DFT results

With ωB97M-V/SMD//B3LYP-D4 with no outer waters, we obtain for aqueous [Zr(C3H2O4)2(OH)(H2O)2]⁻ (pentagonal bipyramidal, singlet, ligand bound by 4 carboxyl O; ligand, in any protonation state: malonate) an IAO partial charge of Zr of 1.71 e, a mean intrinsic atomic orbital charge per malonate ligand of -1.33 e, a ⟨q_IAO⟩ of the H₂O ligands of 0.18 e, a partial charge on the hydroxide ligand from intrinsic atomic orbital analysis of -0.42 e and an IAO partial charge of the most positively charged hydrogen atom of 0.436 e.